Computed values

C (space group Fd-3m), Sn on C's site next to a vacancy of C, charge 0, spin 1, about D3d symmetry, nucleus: C with 4 C at 1.52 to 1.55 Å, 2.4 Å from the atom with the most spin, mean of 12 alike
functional: hybrid DFT (HSE06)
carbon-13 contact hyperfine coupling: 4.74 MHz
¹³C anisotropic hyperfine parameter b (A∥ = a + 2b): 1.18 MHz
Voronoi spin population of the atom: 0.015 electrons
s-projected spin magnetization within the atom's PAW sphere: 0.002 electrons
p-projected spin magnetization within the atom's PAW sphere: 0.011 electrons

3C-silicon carbide (space group F-43m), Si self-interstitial, 3C polytype, charge +3, spin 1/2, about C3v symmetry, nucleus: C with 5 Si at 1.82 to 2.02 Å, 1.82 Å from the atom with the most spin
functional: hybrid DFT (HSE06)
remark: the cell is far too small for this state
carbon-13 contact hyperfine coupling: 63.7 MHz
¹³C anisotropic hyperfine parameter b (A∥ = a + 2b): 0.14 MHz
Voronoi spin population of the atom: 0.009 electrons
s-projected spin magnetization within the atom's PAW sphere: 0.008 electrons

h-boron nitride (space group P6<sub>3</sub>/mmc), C–Be defect pair (C<sub>N</sub>–Be<sub>B</sub>), at the measured lattice, charge +1, spin 1/2, about Cs symmetry, nucleus: C with 2 B at 1.53 Å and 1 Be at 1.75 Å, part of the defect, 2.59 Å from the atom with the most spin
functional: hybrid DFT (HSE06)
carbon-13 contact hyperfine coupling: 22.1 MHz
¹³C anisotropic hyperfine parameter b (A∥ = a + 2b): -35.2 MHz
Voronoi spin population of the atom: -0.116 electrons
s-projected spin magnetization within the atom's PAW sphere: 0.002 electrons
p-projected spin magnetization within the atom's PAW sphere: -0.033 electrons

HZO (HfZrO<sub>4</sub>) (space group Pc), Y–C defect pair (Y<sub>Zr</sub>–C<sub>O</sub>), polar orthorhombic phase, Hf and Zr in alternate (001) planes, charge 0, spin 1/2, on the O site with 2 Hf and 1 Zr at a mean 2.11 Å, about C1 symmetry, nucleus: C with 1 O at 1.42 Å, 2 Hf at 2.17 to 2.21 Å, 1 Y at 2.52 Å and 1 Zr at 2.73 Å, part of the defect and with the most spin
functional: DD-PBE0 on HSE06 geometries
remark: this charge is never the stable one
carbon-13 contact hyperfine coupling: 42.6 MHz
¹³C anisotropic hyperfine parameter b (A∥ = a + 2b): 59.4 MHz
Voronoi spin population of the atom: 0.635 electrons

wurtzite AlN (space group P63mc), C on N's site next to Mg on Al's site, charge 0, spin 1, about Cs symmetry, nucleus: C with 3 Al at 1.95 to 2.03 Å and 1 Mg at 2.24 Å, part of the defect and with the most spin
functional: r2SCAN on HSE06 geometries
remark: the ground state is unsure; in a test radical the isotropic part was over 25% off the all-electron value
carbon-13 contact hyperfine coupling: 66.8 MHz
¹³C anisotropic hyperfine parameter b (A∥ = a + 2b): -30.0 MHz